Calculated properties

## CoCu2Ti4 in R-3m
EAM (force field) results
remark: doubtful: it relaxed to a cell whose proportions differ from the given one's by over 8%
G_VRH: 35.90 GPa
VRH-averaged elastic modulus E: 96.75 GPa
elastic stiffness coefficient c11: 175.8 GPa
elastic stiffness coefficient c12: 79.26 GPa
elastic stiffness coefficient c13: 63.84 GPa
elastic stiffness coefficient c33: 185.5 GPa

## Ga₂S₃ in R3̄m
r2SCAN+D3(BJ) results
computed energy band gap: 0.52 eV
experimental value: Ga2S3 (α): optical gap = 3.42 eV (77 K)